Relaxed structures from a DFT study of F on C's site next to Mg on Si's site in SiC (P63mc); 4H polytype

They can include metastable forms, forms that only their symmetry keeps from distorting, and reference structures, such as a clean host or a free molecule. Many lattices were held, and may come from another functional. Learned potentials proposed many of the starting structures, and made any amorphous part.

A supercell with the defect (47 C, 1 F, 1 Mg and 47 Si atoms, charge +1), relaxed in r2SCAN:
96
Lattice="9.2337 5.3311 0 -9.2337 5.3311 0 0 5.3311 10.0772" pbc="T T T"
Si 1.499 2.664 0.004
Si -6.173 5.322 0.009
Si -3.077 5.311 0.013
Si 0.019 5.323 0.009
Si 1.578 7.995 0.002
Si -4.907 7.841 0.112
Si -1.254 7.844 0.109
C -1.541 2.659 1.885
C 1.535 2.665 1.891
C -6.154 5.328 1.895
C -3.078 5.325 1.89
C -0.002 5.328 1.895
C 3.075 5.33 1.89
C -4.612 8.002 1.893
C -1.544 8.002 1.893
C 1.542 7.996 1.89
C 4.619 7.99 1.886
C 0.003 10.661 1.89
C 6.156 5.304 2.038
Si -0.009 1.773 2.52
Si -4.616 4.427 2.519
Si -1.538 4.426 2.519
Si 1.546 4.442 2.524
Si 4.626 4.471 2.542
Si -6.185 7.091 2.545
Si -3.077 7.087 2.521
Si 0.03 7.092 2.544
Si 3.088 7.104 2.52
Si 6.157 7.078 2.521
Si -1.546 9.803 2.542
Si 1.533 9.773 2.524
C -1.538 4.445 4.413
C 1.54 4.44 4.412
C -6.155 7.106 4.419
C -3.077 7.116 4.408
C 0.002 7.107 4.419
C 3.076 7.106 4.417
C 6.157 7.12 4.427
C -4.634 9.767 4.432
C -1.52 9.767 4.432
C 1.54 9.771 4.412
C 4.618 9.776 4.413
C 0.004 12.436 4.417
Si -3.077 5.342 5.025
Si 0.006 5.326 5.034
Si 3.075 5.328 5.043
Si -7.695 8 5.039
Si -4.62 8.006 5.043
Si -1.534 8.006 5.042
Si 1.54 8 5.039
Si 4.614 7.996 5.012
Si 7.7 7.995 5.012
Si -3.077 10.66 5.023
Si 0.004 10.659 5.043
Si 3.073 10.657 5.034
C 0.012 5.327 6.911
C -4.615 8.004 6.913
C -1.54 8.004 6.913
C 1.535 7.999 6.928
C 4.611 8 6.931
C -6.156 10.672 6.929
C -3.078 10.666 6.929
C 0 10.672 6.93
C 3.065 10.658 6.912
C 6.155 10.677 6.946
C -1.533 13.33 6.929
C 1.543 13.33 6.929
Si 6.156 8.893 7.323
Si 3.064 8.897 7.54
Si -4.617 11.545 7.54
Si -1.54 11.545 7.54
Si 0.013 14.229 7.54
Si -1.498 6.243 7.57
Si 1.539 6.224 7.561
Si -6.15 8.893 7.553
Si -3.078 8.881 7.553
Si -0.007 8.893 7.553
Si 1.536 11.555 7.56
Si 4.574 11.574 7.57
F 6.165 8.828 9.213
C -1.378 6.302 9.38
C -6.157 8.918 9.449
C -3.077 8.889 9.448
C 0.001 8.92 9.449
C 3.071 8.904 9.445
C -4.603 11.552 9.447
C -1.554 11.554 9.448
C 4.454 11.633 9.381
C 0.006 14.235 9.444
C 1.567 6.23 9.458
C 1.509 11.561 9.457
Mg 6.155 10.703 10.049
Si 0.005 5.375 10.074
Si -1.527 7.985 10.061
Si 3.072 10.707 10.075
Si 4.606 13.314 10.061

A supercell with the defect (79 C, 1 F, 1 Mg and 79 Si atoms, charge +1), relaxed in PBEsol:
160
Lattice="-6.1558 10.6622 0 7.6948 -2.6655 -10.0772 -12.3116 -5.3311 0" pbc="T T T"
Si -4.613 -2.676 -10.059
Si -1.512 -2.68 -10.069
Si 7.67 -2.658 -10.076
Si 0.042 -0.006 -10.071
Si 4.596 2.64 -10.071
Si 1.556 2.669 -10.073
Si 3.041 5.328 -10.074
Si -6.419 -0.139 -9.98
Si -2.801 -0.14 -9.968
C -6.157 -5.328 -8.19
C -3.077 -5.33 -8.19
C -7.694 -2.666 -8.187
C -4.615 -2.665 -8.185
C -1.536 -2.665 -8.186
C 1.537 -2.669 -8.191
C 4.613 -2.663 -8.186
C -9.238 0.003 -8.189
C -6.148 0.01 -8.186
C -3.083 0.01 -8.179
C 0.004 0.003 -8.188
C 3.078 0 -8.189
C -10.78 2.666 -8.186
C -7.7 2.664 -8.191
C -1.533 2.666 -8.186
C 1.545 2.666 -8.186
C -6.154 5.325 -8.194
C -3.079 5.325 -8.191
C -0.001 5.331 -8.188
C -4.616 2.642 -8.03
Si -4.617 -6.218 -7.564
Si -6.157 -3.559 -7.555
Si -3.073 -3.561 -7.555
Si 0.006 -3.569 -7.558
Si 1.542 -0.896 -7.559
Si 4.615 -0.889 -7.563
Si -9.236 1.786 -7.562
Si 0.001 1.785 -7.554
Si 3.073 1.772 -7.553
Si -7.688 4.442 -7.562
Si -1.544 4.444 -7.558
Si 1.53 4.442 -7.555
Si -3.082 7.097 -7.567
Si -0.006 7.106 -7.564
Si -7.721 -0.898 -7.541
Si -4.617 -0.9 -7.549
Si -1.51 -0.902 -7.533
Si -6.152 1.806 -7.533
Si -3.081 1.807 -7.529
Si -4.616 4.421 -7.549
C -7.696 -6.215 -5.665
C -9.233 -3.554 -5.663
C -3.079 -3.553 -5.666
C -6.155 -3.547 -5.663
C -10.773 -0.887 -5.66
C -7.695 -0.885 -5.664
C -4.617 -0.878 -5.67
C -1.541 -0.889 -5.655
C 1.533 -0.891 -5.67
C -12.316 1.776 -5.664
C -9.234 1.778 -5.664
C 0.005 1.778 -5.661
C -10.774 4.448 -5.666
C -7.69 4.44 -5.668
C -1.539 4.442 -5.658
C -6.16 7.107 -5.664
C -3.086 7.107 -5.666
C -6.176 1.766 -5.641
C -3.056 1.769 -5.638
C -4.617 4.456 -5.646
Si -6.156 -5.32 -5.055
Si -10.769 2.666 -5.076
Si -4.615 2.664 -5.053
Si -1.552 7.994 -5.077
Si -10.771 -2.666 -5.035
Si -7.697 -2.663 -5.041
Si -4.612 -2.657 -5.041
Si -1.54 -2.671 -5.035
Si -9.236 0.002 -5.041
Si -6.158 0.004 -5.028
Si -3.074 0.005 -5.026
Si 0.002 0.004 -5.037
Si 3.067 -0.001 -5.049
Si -7.694 2.667 -5.034
Si -1.531 2.664 -5.029
Si -9.222 5.329 -5.049
Si -6.152 5.331 -5.036
Si -3.081 5.329 -5.039
Si -0.003 5.328 -5.043
Si -4.625 7.996 -5.045
C -9.25 -5.336 -3.17
C -7.694 -2.654 -3.168
C -4.616 -2.655 -3.169
C -9.232 0.004 -3.152
C -0.007 0 -3.151
C -13.861 2.662 -3.154
C -10.766 2.666 -3.151
C -4.616 2.664 -3.154
C -9.22 5.326 -3.17
C -4.621 7.994 -3.153
C -10.771 -2.665 -3.146
C -12.309 0.002 -3.144
C -6.155 -0.004 -3.145
C -3.08 -0.002 -3.144
C -7.696 2.666 -3.144
C -1.533 2.669 -3.142
C -12.313 5.349 -3.128
C -6.154 5.332 -3.147
C -3.075 5.333 -3.146
C -7.698 7.995 -3.148
Si -12.315 3.561 -2.779
Si -10.782 -4.444 -2.514
Si -7.741 -4.419 -2.512
Si -12.308 -1.781 -2.515
Si -9.23 -1.778 -2.518
Si -6.153 -1.783 -2.518
Si -3.08 -1.776 -2.51
Si -13.852 0.876 -2.534
Si -10.767 0.88 -2.534
Si -7.688 0.887 -2.521
Si -4.616 0.888 -2.518
Si -1.544 0.889 -2.516
Si -3.078 3.55 -2.525
Si -15.407 3.565 -2.541
Si -9.218 3.568 -2.537
Si -6.148 3.556 -2.525
Si -10.727 6.244 -2.511
Si -7.688 6.219 -2.512
Si -4.618 6.217 -2.523
Si -6.163 8.887 -2.523
F -12.338 3.45 -0.805
C -14.019 6.3 -0.699
C -10.603 6.298 -0.699
C -10.819 -4.444 -0.621
C -12.312 -1.765 -0.621
C -9.248 -1.752 -0.626
C -6.154 -1.785 -0.628
C -13.842 0.884 -0.63
C -10.779 0.896 -0.631
C -7.689 0.891 -0.624
C -4.62 0.89 -0.624
C -1.55 0.902 -0.623
C -15.398 3.572 -0.638
C -9.22 3.573 -0.634
C -6.143 3.56 -0.627
C -3.077 3.551 -0.628
C -7.65 6.217 -0.619
C -4.602 6.223 -0.625
C -9.221 8.914 -0.619
C -6.162 8.893 -0.628
Si -13.849 -2.664 -0.001
Si -10.775 -2.666 -0.002
Si -7.707 -2.674 -0.014
Si -6.149 -0.015 -0.003
Si -3.078 0.011 0
Si -4.615 2.658 0.001
Si -15.412 5.376 -0.004
Mg -12.311 5.38 -0.021
Si -9.211 5.377 0
Si -10.752 7.989 -0.015
Si -7.7 7.997 -0.002

A supercell with the defect (79 C, 1 F, 1 Mg and 79 Si atoms, charge +1), relaxed in RPBE:
160
Lattice="-6.1558 10.6622 0 7.6948 -2.6655 -10.0772 -12.3116 -5.3311 0" pbc="T T T"
Si -4.616 -2.676 -10.06
Si -1.513 -2.68 -10.069
Si 0.038 -0.006 -10.071
Si 4.601 2.646 -10.073
Si 1.557 2.67 -10.074
Si 3.053 5.331 -10.076
Si -6.363 -0.112 -9.999
Si -2.803 -0.144 -9.959
C -6.156 -5.328 -8.19
C -3.076 -5.33 -8.19
C -7.693 -2.665 -8.188
C -4.614 -2.664 -8.185
C -1.536 -2.665 -8.185
C 1.537 -2.668 -8.191
C 4.613 -2.663 -8.187
C -9.235 0.003 -8.19
C -6.149 0.008 -8.188
C -3.08 0.008 -8.172
C 0.003 0.003 -8.188
C 3.078 0.001 -8.19
C -10.779 2.666 -8.187
C -7.698 2.664 -8.191
C -1.533 2.666 -8.186
C 1.546 2.666 -8.186
C -6.153 5.325 -8.194
C -3.079 5.324 -8.192
C 0 5.33 -8.189
C -4.615 2.644 -8.027
Si -4.616 -6.217 -7.567
Si -6.157 -3.557 -7.558
Si -3.072 -3.56 -7.555
Si 0.007 -3.569 -7.558
Si 1.542 -0.895 -7.56
Si 4.615 -0.888 -7.566
Si -9.233 1.785 -7.565
Si 0.002 1.785 -7.554
Si 3.075 1.775 -7.555
Si -7.687 4.441 -7.563
Si -1.544 4.444 -7.558
Si 1.533 4.443 -7.557
Si -3.083 7.096 -7.57
Si -0.005 7.105 -7.568
Si -7.713 -0.894 -7.546
Si -4.619 -0.898 -7.548
Si -1.51 -0.902 -7.53
Si -6.149 1.803 -7.533
Si -3.081 1.808 -7.527
Si -4.616 4.42 -7.547
C -7.697 -6.214 -5.668
C -9.233 -3.553 -5.665
C -3.078 -3.552 -5.666
C -6.155 -3.544 -5.665
C -10.772 -0.887 -5.661
C -7.695 -0.884 -5.665
C -4.617 -0.878 -5.668
C -1.54 -0.89 -5.653
C 1.533 -0.891 -5.67
C -12.316 1.776 -5.667
C -9.232 1.777 -5.665
C 0.005 1.778 -5.661
C -10.773 4.448 -5.668
C -7.689 4.44 -5.669
C -1.539 4.442 -5.659
C -6.16 7.107 -5.664
C -3.088 7.105 -5.669
C -6.175 1.766 -5.639
C -3.056 1.768 -5.636
C -4.617 4.457 -5.645
Si -6.157 -5.315 -5.067
Si 3.066 0.001 -5.05
Si -10.767 2.664 -5.086
Si -4.615 2.665 -5.053
Si -9.22 5.33 -5.051
Si -1.555 7.992 -5.089
Si -10.771 -2.666 -5.037
Si -7.698 -2.66 -5.042
Si -4.611 -2.655 -5.041
Si -1.539 -2.67 -5.034
Si -9.235 0.001 -5.042
Si -6.158 0.004 -5.028
Si -3.074 0.005 -5.025
Si 0.002 0.004 -5.036
Si -7.693 2.668 -5.034
Si -1.531 2.664 -5.028
Si -6.152 5.332 -5.036
Si -3.081 5.328 -5.039
Si -0.002 5.326 -5.045
Si -4.625 7.996 -5.045
C -9.25 -5.335 -3.172
C -7.694 -2.653 -3.169
C -4.616 -2.655 -3.169
C -9.233 0.006 -3.152
C -0.006 0 -3.151
C -13.865 2.659 -3.159
C -4.616 2.665 -3.154
C -9.22 5.327 -3.17
C -4.62 7.995 -3.153
C -10.771 -2.664 -3.147
C -12.309 0.002 -3.145
C -6.156 -0.003 -3.144
C -3.08 -0.002 -3.144
C -10.766 2.665 -3.15
C -7.697 2.667 -3.143
C -1.533 2.67 -3.141
C -6.154 5.332 -3.147
C -3.074 5.334 -3.146
C -12.314 5.356 -3.129
C -7.697 7.995 -3.147
Si -12.319 3.564 -2.863
Si -10.783 -4.443 -2.514
Si -7.746 -4.415 -2.51
Si -12.308 -1.782 -2.515
Si -9.23 -1.776 -2.518
Si -6.153 -1.782 -2.518
Si -3.079 -1.775 -2.51
Si -13.851 0.873 -2.53
Si -10.769 0.878 -2.532
Si -7.688 0.888 -2.52
Si -4.617 0.889 -2.518
Si -1.543 0.889 -2.516
Si -15.408 3.569 -2.538
Si -9.218 3.571 -2.535
Si -6.148 3.556 -2.524
Si -3.078 3.55 -2.524
Si -10.723 6.246 -2.509
Si -7.686 6.22 -2.512
Si -4.617 6.218 -2.521
Si -6.162 8.887 -2.521
C -14.016 6.3 -0.699
C -10.606 6.295 -0.699
C -10.816 -4.444 -0.622
C -12.312 -1.766 -0.622
C -9.248 -1.751 -0.626
C -6.154 -1.785 -0.628
C -13.843 0.885 -0.63
C -10.779 0.895 -0.631
C -7.69 0.892 -0.624
C -4.62 0.891 -0.624
C -1.549 0.901 -0.623
F -12.424 3.398 -0.635
C -15.39 3.569 -0.638
C -9.229 3.573 -0.634
C -6.146 3.561 -0.627
C -3.077 3.553 -0.627
C -7.651 6.216 -0.619
C -4.601 6.224 -0.625
C -9.22 8.913 -0.619
C -6.158 8.891 -0.627
Si -10.774 -2.666 -0.003
Si -7.707 -2.674 -0.015
Si -6.149 -0.014 -0.003
Si -3.078 0.01 -0.001
Si -0.023 0.006 0
Si -4.615 2.659 0
Si -1.538 2.668 -0.002
Si -15.408 5.374 -0.006
Mg -12.312 5.383 -0.013
Si -9.213 5.377 0.001
Si -10.753 7.988 -0.015
Si -7.698 7.997 -0.003
